Simulation summary

Within r²SCAN+rVV10, a neutral Zn vacancy in SrZn2As2 (space group P-3m1) (Zn-rich) is found to have a defect formation energy of 1.71 eV.